{"formula": "(100) Cd4HgS4Te surface", "sg": "Imm2", "case": "4.2 Å thick film", "xc": "r2SCAN", "EA [eV]": 4.0}
{"formula": "(001) zinc diarsenide surface", "sg": "P43212", "case": "9.7 Å thick film", "xc": "LDA", "EA [eV]": 3.9}
{"formula": "(11-20) Pb2CdSnSe4 surface", "sg": "R3m", "case": "10.5 Å thick film", "xc": "r2SCAN", "EA [eV]": 4.0}
{"formula": "(110) half-Heusler lithium zinc arsenide surface", "case": "4.2 Å thick film", "xc": "PBEsol", "EA [eV]": 2.7}
{"formula": "(100) Cd2Zn3S5 surface", "sg": "C2", "case": "8.8 Å thick film", "xc": "PBEsol+D3(BJ)", "EA [eV]": 4.4}
{"formula": "permanganate of potash", "case": "(001)-cut slab, ca. 11 Å thick, outermost oxygen exchanged for sulfur", "xc": "HSE06", "EA [eV]": 5.4}
{"formula": "(010) LaYO4 surface", "sg": "Cm", "case": "5.9 Å thick film", "xc": "PBEsol", "EA [eV]": 1.3}
{"formula": "(11-20) CdAlSbSe surface", "sg": "R3m", "case": "10.8 Å thick film", "xc": "HSE12s", "EA [eV]": 3.7}
{"formula": "(110) calcium squarate surface", "sg": "I41/amd", "case": "7.3 Å thick film", "xc": "r2SCAN", "EA [eV]": 3.4}
{"formula": "(110) K2NiO2 surface", "sg": "I4/mmm", "case": "5.5 Å thick film", "xc": "HISS", "EA [eV]": 1.0}
{"formula": "(11-20) lanthanum platinum bismuthide surface", "sg": "P63mc", "case": "7.1 Å thick film", "xc": "r2SCAN", "EA [eV]": 3.5}
{"formula": "(010) CdHgSe2 surface", "sg": "Cm", "case": "10.8 Å thick film", "xc": "mBEEF", "EA [eV]": 4.8}
{"formula": "(100) Al5P2AsSb2 surface", "sg": "Imm2", "case": "6.1 Å thick film", "xc": "HSE06", "EA [eV]": 4.9}
{"formula": "(11-20) BaPtTe surface", "sg": "P63/mmc", "case": "6.9 Å thick film", "xc": "MGGAC", "EA [eV]": 2.8}
{"formula": "(010) In2AlNP2 surface", "sg": "Imm2", "case": "7.9 Å thick film", "xc": "HISS", "EA [eV]": 3.9}
{"formula": "(110) L-Mg2NF surface", "case": "5.9 Å thick film", "xc": "PBEsol", "EA [eV]": 3.2}